- HCOOH on pristine freestanding graphene, molecular adsorption, coverage 0.77 nm⁻²: r²SCAN+rVV10 closest-contact distance between adsorbate H and surface C atoms not bonded to each other 2.44 angstrom, largest change in C–O bond distance upon adsorption -0.004 angstrom, largest change in O–H bond distance upon adsorption 0.004 angstrom, largest change in C–H bond distance upon adsorption 0.001 angstrom